* SrPdSi (P2_13), r2SCAN structure: HSE06 ρλ at constant λ 41.1 ×10⁻¹⁶ Ω m²
* Ta3AlC2 (P63/mmc), r2SCAN structure: r2SCAN product of bulk resistivity and electron mean free path for current along a, with constant mean free path 72.5 ×10⁻¹⁶ Ω m², c-axis ρ₀λ figure of merit in the constant-mean-free-path approximation 94.2 ×10⁻¹⁶ Ω m², resistivity-mean free path product ρλ in the constant-λ approximation (from the orientationally averaged conductivity) 78.6 ×10⁻¹⁶ Ω m²